Computed values

Formula	Space group	System	Functional	Remark	Result
Hf2ZrTa3N6	P-62m	-	PBE	-	length of lattice vector a 5.288 Å; unit cell dimension c 5.577 Å; theoretical density 13.22 g/cm3; average distance from each atom to its closest neighbor 2.225 Å; minimum nearest-neighbour distance 2.205 Å
MoSeTe	P3m1	2D slab, 2 layers	rev-vdW-DF2	doubtful	conduction-band effective mass 0.65 m_e
TaCu	P-6m2	(11-20) slab, 5.6 Å film	PBE	-	surface formation energy 1.93 J/m^2
Ta2AgAl5	P4/mmm	copper atom occupying a silver lattice site, 1 in 4	PBE	-	substitution energy -0.87 eV